[GGA-PBEsol] Cs7NaTe8 in Cm: average nearest-neighbor distance around Na (CN = 11) = 3.804 angstrom, average nearest-neighbor distance around Cs (CN = 11) = 3.899 angstrom
[GGA-PBEsol] Cs3Na5Te8 in Cm: average nearest-neighbor distance around Na (CN = 11) = 3.705 angstrom, average nearest-neighbor distance around Cs (CN = 11) = 3.919 angstrom